- amorphous Al2O3 on amorphous InGaZn4O7, O atom (bonded to 1 H at 0.98 Å and 2 Al at 1.80 to 1.86 Å; bonded to the added H; 3.1 Å into the amorphous Al2O3 from the interface) at an O vacancy with added H (charge +3; 3.7 Å into the amorphous Al2O3 from the interface) in a stack: HSE06 (remark: one small model of the interface; includes a wider rearrangement of the stack; atoms move off their sites; the passivant doesn't stay bonded at the defect; a lower structure may be missing) intrinsic-atomic-orbital (IAO) charge of O (ground state) -0.76 e
- amorphous In-Ga-Zn oxide (In:Ga:Zn = 5:1:3), Ga atom (with a share of the trapped electrons; neighbours O at 1.88, 1.95 and 1.97 Å; nearest metal In at 2.64 Å; 4.63 Å from the defect) at interstitial H (charge -1; as a hydroxyl; nearest metals Zn at 2.6 Å, Zn at 2.6 Å, In at 2.6 Å, In at 2.6 Å and Ga at 2.7 Å): r2SCAN (remark: a learned potential made the glass; metals trap two of the electrons, and in HSE06 such forms are almost never as stable as charge +1; includes a lasting rearrangement of the glass) gain of s electrons in the atom's sphere (relative to the same atom without the defect) 0.12
- hexagonal Pd2Si in P-62m, substitutional titanium impurity at the silicon site, most favorable crystallographically distinct site, rich conditions limited only by the pure elements or spontaneous vacancies, no other intermetallics or compounds included: RPBE on r²SCAN geometries (remark: not checked against measurements) solution energy (Pd-rich, Ti from bulk Ti) -1.45 eV, solution energy (Si-rich, Ti from bulk Ti) 0.53 eV
- amorphous In-Ga oxide (In:Ga = 3:1), O atom (of a hydroxyl; neighbours Ga at 1.94 Å (which has 4 O), In at 2.29 Å (5 O), In at 2.35 Å (6 O); H at 0.978 Å; 0.98 Å from the defect) at interstitial H (charge +1; as a hydroxyl; nearest metals Ga at 2.4 Å, In at 2.6 Å, In at 2.7 Å, In at 3.4 Å and In at 3.6 Å): r²SCAN with a full core hole (remark: such values missed their lab check; a learned potential made the glass) shift of the onset of the O K-edge absorption (relative to the same atom without the defect) 2.09 eV, shift of the centroid of the O K-edge absorption (relative to the same atom without the defect) 0.86 eV
- intermediate of the gas-phase ligand exchange Hf(N(CH3)2)3Cp + AlH3 → HfH(N(CH3)2)3 + AlH2Cp, singlet spin state, old bonds retained alongside the new: ωB97M-V//ωB97X-D3(BJ) (remark: not checked against measurements) enthalpy at 298 K relative to the separated reactants -22.1 kJ/mol
- monoclinic ZrO2, substitutional tungsten impurity at the zirconium site, charge +1, spin 1/2, about C1 symmetry, nucleus: O with 1 W at 2.04 Å and 3 Zr at 2.19 to 2.33 Å, 2.04 Å from the atom with the most spin: DD-PBE0 on HSE06 geometries isotropic ¹⁷O hyperfine coupling a 1.01 MHz, axial ¹⁷O hyperfine coupling b (A∥ = a + 2b) -3.46 MHz, quadrupole coupling eQVzz/h of ¹⁷O -2.29 MHz, net spin on the atom (in its Voronoi cell) 0.024 electrons
- monoclinic HfO2 in P2_1/c, complex formed by a substitutional calcium impurity at the hafnium site and a substitutional titanium impurity at the hafnium site, charge -1, spin 1/2, about C1 symmetry, nucleus: Ca with 7 O at 2.19 to 2.53 Å, part of the defect, 4.51 Å from the atom with the most spin: DD-PBE0 on HSE06 geometries (remark: this charge is never the stable one; the isotropic part lacks core polarization) isotropic ⁴³Ca hyperfine coupling a -3.73 MHz, axial ⁴³Ca hyperfine coupling b (A∥ = a + 2b) -0.89 MHz
- dissociation step Mo(NH2)(HI)I2(ad) → Mo(NH2)I2(ad) + HI(ad) on β-Mo2N(001) with mixed Mo/N termination: harmonic transition-state theory on RPBE//rev-vdW-DF2 (remark: close to its periodic image, so may depend on the cell's size) log10 of the forward rate constant in s⁻¹ (200 °C) 12.2, log10 of the forward rate constant in s⁻¹ (300 °C) 12.4, log10 of the forward rate constant in s⁻¹ (400 °C) 12.5
- CH3OH* → CH3* + OH* on Mo(321) precovered with 6.3 Br atoms/nm², cell cross-section 1.11 nm^2: optB88-vdW//rev-vdW-DF2 (remark: the same calculation in rev-vdW-DF2 missed its lab check on clean surfaces' barriers; a structure isn't fully relaxed; the layer rearranges into a higher form than its reference, and a lower one may exist; a lower path, on which other bonds change too, may exist) activation barrier from the adsorbed reactant 0.98 eV, reverse activation barrier from the separately adsorbed products 2.38 eV, energy of the transition state less that on the clean surface, both relative to the gas 0.49 eV
- (La, P)-codoped t-Hf0.5Zr0.5O2 (P42/nmc) with dopants on 3.12% and 3.12% of cation sites, respectively, fully relaxed, single Hf15Zr15LaPO64 SQS: PBEsol (remark: not checked against measurements; the tetragonal cell is distorted, and is tetragonal only on average) mean optical permittivity 5.27
- β-Ga2O3 in C2/m, complex formed by a substitutional indium impurity at the gallium site and a substitutional lithium impurity at the gallium site, -2 charge state, on the gallium site with 6 oxygen neighbors between 1.94 and 2.07 Å: r2SCAN (remark: such values missed their lab check) initial-state O 1s binding-energy shift from the perfect crystal (one atom 3.2 Å from the defect's centre) -1.63 eV, initial-state O 1s binding-energy shift from the perfect crystal (one atom 3.3 Å from the defect's centre) -1.69 eV, initial-state O 1s binding-energy shift from the perfect crystal (mean over 2 atoms 3.4 Å from the defect's centre) -0.77 eV
- InSb(110) surface without adsorbates, reaction PH3(g) → PH2* + H* (dissociative adsorption; PH2 goes to the In atom and H to the Sb atom) at two bonded surface atoms (bare In and bare Sb), periodic surface cell, 1.80 nm²: r²SCAN+rVV10 zero-point correction to the activation barrier (from the adsorbed state) -0.12 eV, zero-point correction to the transition-state energy (relative to the separated reactants) -0.06 eV, zero-point correction to the adsorption energy before reaction 0.06 eV, zero-point correction to the reaction energy (from the separated reactants to the product) -0.01 eV
- diamond cubic Si, complex formed by a substitutional indium impurity and iron at an interstitial site, spin magnetic moments of 4 and 3 μB in charge states +1 and 0, respectively: HSE06 (remark: such values missed their lab check) emission width at 0 K (electron capture at charge +1) 0.09 eV
- wurtzite AlN, complex formed by a substitutional hafnium impurity at the aluminum site and a substitutional titanium impurity at the aluminum site, lowest-energy configuration for each charge state: DD-r²SCAN (remark: not checked against measurements) lowest principal value of the elastic dipole (positive if it expands the crystal) (charge +1, Fermi level at the valence band top) 13.7 eV, middle principal value of the elastic dipole (positive if it expands the crystal) (charge +1, Fermi level at the valence band top) 17.7 eV, highest principal value of the elastic dipole (positive if it expands the crystal) (charge +1, Fermi level at the valence band top) 19.6 eV
- MgZn7Se8 in F-43m, interstitial Na, an ordered alloy, with the pure elements as reservoirs: r²SCAN with HSE06 band edges (remark: a lower state may be missing; not checked against measurements) formation energy with Fermi level in mid gap -0.37 eV, most stable charge with Fermi level in mid gap 1 e
- SiH3N(CH3)2 adsorbed on Si-terminated TaSi2(10-12) precovered with 17.7 Ta per nm², 1.53 nm² cell: rev-vdW-DF2 (remark: an adsorbed state may be short-lived; it may split as it lands; the layer has a lower arrangement that the search missed) net Bader charge on the adsorbate -0.98 e, work function change on adsorption -0.34 eV, highest harmonic wavenumber of the adsorbate 3032 cm-1
- interstitial H near the interface of Al2SiO5 on GaN(0001), 2.8 Å into the amorphous Al2SiO5 from interface 2, the N face, (000-1), of GaN against Al2SiO5, bonded to 1 O at charge +1, bonded to 1 Al at charge -1, Fermi level at the VBM of GaN, against H2 molecules: r2SCAN (remark: one site in one model; not converged with the cell's size; not checked against measurements) formation energy (charge -1) 3.32 eV
- gas-phase Ta(N(CH3)2)5 + HCOOH → Ta(N(CH3)2)4(HCOO) + HN(CH3)2: ωB97X-D3(BJ) Ta-O distance (new bond in the first product) 2.21 Å, Ta-O Mayer bond order (new bond in the first product) 0.93, Hirshfeld charge on the Ta in the first product 0.72 e, H-N distance (new bond in the second product) 1.01 Å, H-N Mayer bond order (new bond in the second product) 0.98
- clean Ge(100)-p(2×2) surface with asymmetric dimers, N atom (bonded to 3 H, and to Ge of the surface) of intact adsorbed NH3, θ = 0.78 nm⁻²: HSE06 ΔSCF on r²SCAN+rVV10 geometries core-level N 1s binding energy (from the vacuum level of the adsorbate-free surface, calibrated to one measured line) 406.16 eV
- beta-Si3N4 in P6_3/m, complex formed by a substitutional germanium impurity at the silicon site and antisite silicon on the nitrogen sublattice, charge +2, Cs symmetry, atom: the defect's Si, with 4 N and 1 Si as neighbours: r2SCAN on-site force constant (stiffest axis, with all other atoms held) 51.1 eV/Å², on-site force constant (middle axis, with all other atoms held) 35.7 eV/Å², on-site force constant (softest axis, with all other atoms held) 22.6 eV/Å²
- amorphous Co50Ti50, melt-quenched, begun with parallel moments, atoms at rest: LDA + Kubo-Greenwood on PBEsol geometries (remark: the same calculation in PBEsol missed its lab check on glasses; a learned potential made the glass) residual resistivity of one spin channel alone (spin parallel to the starting moments) 340 μΩ cm, residual resistivity of one spin channel alone (spin antiparallel to the starting moments) 340 μΩ cm
- the reaction SiH4* → SiH3* + H* on Si-terminated tetragonal MoSi2(112) precovered with 6.5 I per nm², 1.24 nm² cell: r²SCAN+rVV10//rev-vdW-DF2 (remark: the same calculation in rev-vdW-DF2 missed its lab check on clean surfaces' barriers; the surface itself rearranges; the layer rearranges into a lower form than its reference; the layer has a lower arrangement that the search missed) reverse activation barrier from the separately adsorbed products 1.06 eV
- rutile TiO2 in P4_2/mnm, substitutional copper impurity at the titanium site, spin magnetic moments of 2 and 1 μB in charge states -1 and -2, respectively: r2SCAN (remark: depends on the cell's size; the host also self-traps holes; such energies were too low in their lab check) vertical photoionization energy (hole release from charge -1) 1.29 eV
- the reaction Cu(P(CH3)3)(Cp)* → Cu(P(CH3)3)* + (Cp)* on Al-terminated θ-CuAl2(001) precovered with 15.9 Al per nm², 1.83 nm² cell: optB88-vdW//rev-vdW-DF2 (remark: the same calculation in rev-vdW-DF2 missed its lab check on clean surfaces' barriers; the saddle has no imaginary mode on a rigid slab; the saddle is mainly another motion than the bond's breaking) energy of the transition state relative to the gas-phase reactant -1.89 eV, energy of the transition state less that on the clean surface, both relative to the gas 0.01 eV